Calculated properties

Formula  Space group  System  Theory  Remark  Result
ordered Mo$_{0.5}$W$_{0.5}$N  P$\bar{3}$m1  -3.6% uniaxial strain along [0001]  GGA-PBE  -  electronic DOS in a window of about ±0.2 eV centered on the Fermi energy 0.422 states/eV per atom; average electron speed at the Fermi level 7.276 10⁵ m/s; E$_{strain}$ 27.04 meV per atom; uniaxial stress (+ tensile, − compressive) -24.24 GPa
ordered W$_{0.75}$Mo$_{0.25}$  P2/m  +3% shear strain between [001] and [010]  GGA-PBEsol  doubtful: the differences between the cells may be largely numerical noise or rounding  electronic DOS in a window of about ±0.2 eV centered on the Fermi energy 0.475 states/eV per atom; average electron speed at the Fermi level 7.481 10⁵ m/s
Hf2CrN3  P-3m1  +4.5% biaxial strain in the (0001) plane, other dimensions held  GGA-PBE  -  electronic DOS in a window of about ±0.2 eV centered on the Fermi energy 0.436 states/eV per atom; maximum atom-resolved spin moment 2.092 Bohr magnetons; E$_{strain}$ 76.64 meV per atom; average in-plane normal stress (+ tensile, − compressive) 22.76 GPa
YB$_{2}$  P6/mmm  on the lattice of MgB2  LDA  -  electronic DOS in a window of about ±0.2 eV centered on the Fermi energy 0.417 states/eV per atom; average electron speed at the Fermi level 5.554 10⁵ m/s
MgGdIr$_{4}$  F$\bar{4}$3m  -  WC  -  electronic DOS in a window of about ±0.2 eV centered on the Fermi energy 0.925 states/eV per atom; degree of spin polarisation around E$_{F}$ 7.32 %; maximum atom-resolved spin moment 6.946 Bohr magnetons
IrPtCuAl$_{3}$  Pmmm  -  GGA-PBEsol  -  electronic DOS in a window of about ±0.2 eV centered on the Fermi energy 0.340 states/eV per atom
Ni$_{4}$InBi  P$\bar{6}$m2  at 8 GPa  GGA-PBEsol  -  electronic DOS in a window of about ±0.2 eV centered on the Fermi energy 0.676 states/eV per atom
BaIr$_{2}$P$_{2}$  I4/mmm  -  LDA  -  electronic DOS in a window of about ±0.2 eV centered on the Fermi energy 0.517 states/eV per atom
AuO$_{4}$I  I$\bar{4}$2m  -  PBE+D3(BJ)  -  electronic DOS in a window of about ±0.2 eV centered on the Fermi energy 0.233 states/eV per atom
Ge$_{3}$Si$_{2}$C  Imm2  at 15 GPa  GGA-PBE  -  electronic DOS in a window of about ±0.2 eV centered on the Fermi energy 0.110 states/eV per atom
WTiO4  Cmmm  -  LAK  -  electronic DOS in a window of about ±0.2 eV centered on the Fermi energy 0.588 states/eV per atom
NiCu$_{5}$Al$_{2}$  R$\bar{3}$m  -1% biaxial strain in the (11-20) plane  LDA  -  electronic DOS in a window of about ±0.2 eV centered on the Fermi energy 0.310 states/eV per atom
AuPd3Sn4  C2/m  -  revPBE  -  electronic DOS in a window of about ±0.2 eV centered on the Fermi energy 0.448 states/eV per atom
VTaO4  I-4m2  -3% biaxial strain in the (110) plane  LAK  -  electronic DOS in a window of about ±0.2 eV centered on the Fermi energy 0.065 states/eV per atom; degree of spin polarisation around E$_{F}$ 99.66 %; maximum atom-resolved spin moment 1.869 Bohr magnetons; E$_{strain}$ 19.66 meV per atom; average in-plane normal stress (+ tensile, − compressive) -7.096 GPa
MnFe$_{3}$Co$_{2}$Ni$_{2}$  Fmmm  +2% biaxial strain in the (001) plane, other dimensions held  GGA-PBE  -  electronic DOS in a window of about ±0.2 eV centered on the Fermi energy 0.990 states/eV per atom; degree of spin polarisation around E$_{F}$ -66.78 %; maximum atom-resolved spin moment 3.181 Bohr magnetons; average in-plane normal stress (+ tensile, − compressive) 7.546 GPa
rock-salt TiN  Fm-3m  +1.8% shear strain between [110] and [001]  revTPSS  -  electronic DOS in a window of about ±0.2 eV centered on the Fermi energy 0.410 states/eV per atom; average electron speed at the Fermi level 7.207 10⁵ m/s; E$_{strain}$ 1.454 meV per atom; shear stress τ 2.751 GPa